Task: estimate the HSE06+D3(BJ) result for C$_{5}$H$_{6}$O$_{2}$ [P2$_{1}$/c, no. 14] (under an applied pressure of 1.5 GPa) (remark: without LO-TO splitting).
Answer: maximum zone-center phonon frequency (no LO-TO splitting) 3258 cm^-1

Q: What does r2SCAN0 give for Cu$_{2}$SiS$_{3}$ [Imm2, no. 44] (remark: doubtful: it includes the strain energy of another functional's geometry)?
A: The relative energy vs. Cc ordering is 15.32 meV/atom.